Computed values

formula & space group & case & method & remark & net magnetic moment [μB per atom] \\
\hline
MnCo$_{3}$B$_{2}$ & Fmm2, No. 42 & (110) face, 5.4 Å thick layer & HSE06 & - & 1.5 \\
Mn$_{2}$Rh$_{3}$Ge & Cmmm, No. 65 & - & PBEsol & - & 1.5 \\
CuB2C8N8 & C2/m & - & LDA & - & 0.1 \\
Pt$_{5}$Ni & P$\bar{6}$2m, No. 189 & (10$\bar{1}$0) face, 12.2 Å thick layer & HSE06 & doubtful: the cells may be in different spin or electronic states, so their differences needn't come from the stated change & 0.6 \\
Fe$_{9}$AlGa$_{2}$ & P$\bar{3}$m1, No. 164 & - & r2SCAN & - & 1.8 \\
Sc$_{3}$MnN & R$\bar{3}$c, No. 167 & - & r2SCAN & - & 0.9 \\
iron digermanide (FeGe$_{2}$) & I4/mcm, No. 140 & (100) face, 5.8 Å thick layer & PBEsol & - & 0.4 \\
MgRuO$_{4}$ & - & (001) surface slab, about 10 Å thick, orientation given in the ordered crystal's axes, with selenium in place of the outermost oxygen & HSE06 & - & 0.2 \\
VGeSb & P4/nmm, No. 129 & (100) face, 5.4 Å thick layer & HSEsol & - & 0.5 \\
HoCo2Si2 & I4/mmm & - & PBEsol+U+SOC & - & 0.8 \\
Sr2CuOsO6 & I4/m & (100) surface, 8.0 Å film & PBEsol & doubtful: the cell isn't fully relaxed & 0.0 \\
UNI & P4/nmm, No. 129 & 2D slab, 1L & r2SCAN+D3(BJ) & - & 0.7 \\